With HSE, we obtain for a neutral vacancy on the N sublattice in hexagonal Ca3FeN3 (P63/m) (28-atom supercell, elemental reference states) (remark: doubtful: it includes the strain energy of another functional's geometry) a defect formation energy of 1.31 eV.
Calculations on tetragonal SrCo2Sb2 (I4/mmm) with BEEF-vdW yield an electronic DOS in a window of about ±0.2 eV centered on the Fermi energy of 0.528 states/eV per atom, a spin polarisation of the electronic states near the Fermi level of 5.19 % and a max. atomic spin moment ms of 0.838 μB.
With r2SCAN+SOC, we obtain for a neutral Te-on-Se antisite (site 5 of 5) in monoclinic Cd4Hg2Se5Te (Cm) (36-atom supercell, elemental reference states) (remark: doubtful: it includes the strain energy of another functional's geometry) a defect formation energy of 0.38 eV.
Calculations on a neutral vacancy on the Ti sublattice (site 2 of 3) in orthorhombic ZrTi6VN4 (Amm2) (24-atom supercell, elemental reference states) with MS2 (remark: doubtful: it includes the strain energy of another functional's geometry) yield a defect formation energy of 3.83 eV.